Computed values

With r2SCAN+rVV10, we obtain for a surface Ga atom (bonded to 3 As, and to Cl of the adsorbate; 0.3 Å below the adsorbate-free surface's top heavy atom) beside reacted HCl (split into Cl (on Ga) and H (on As)) on clean (110) surface of GaAs (adsorption density 0.74 nm⁻²) (remark: other products may be lower) a Ga-As bond length (min) of 2.46 angstrom, a maximum bond distance r_max(Ga–As) of 2.47 angstrom and a Ga(surface)-Cl(adsorbate) bond distance of 2.22 angstrom.